{"formula": "interstitially incorporated Mo in amorphous AlN", "case": "charge state +2, EF at midgap, averaged over the lowest-energy site of each cell", "xc": "r2SCAN meta-GGA", "remark": "not checked against measurements; a learned potential made the glass", "E_sol (ref. bulk Mo) [eV]": 3.71, "dissolution energy with respect to a free Mo atom [eV]": -1.91}
{"formula": "zirconium nitride (ZrN)", "sg": "Fm-3m, no. 225", "case": "F trapped at a vacancy of Zr, F coordinated by 3 Zr and 4 N, vacancy formation energy included, F referenced to F2 gas and removed Zr to elemental Zr", "xc": "PBEsol on rescaled r²SCAN geometries", "remark": "not checked against measurements", "solution energy E_sol excluding zero-point energy [eV]": 2.09, "heat of solution with the ZPE correction calculated in r2SCAN [eV]": 2.13}
{"formula": "hydrogenated silicon nitride glass (SiN:H, H atomic fraction 20%) represented by Si44N62H26", "case": "one triplet O2 molecule, lowest-energy site in one cell, centered 2.55 Å from the nearest atom of the pristine glass, shortest contact O–H 2.61 Å", "xc": "r²SCAN+rVV10", "remark": "not checked against measurements; the glass is a bond-switching model; the search can miss sites where the gas takes an electron or reacts", "insertion energy (from the gas phase, negative when bound) [eV]": -0.34, "E_sol(with ZPE) − E_sol(without ZPE) [eV]": 0.01}
{"formula": "extra Ga atom in OSG (SiCOH) in which one quarter of the bridges are CH2", "case": "charge 0 e, most stable site in each amorphous cell, cell-averaged", "xc": "r2SCAN meta-GGA", "remark": "not checked against measurements; the glass is a bond-switching model", "E_sol (ref. bulk Ga) [eV]": 2.48, "dissolution energy with respect to a free Ga atom [eV]": -0.36}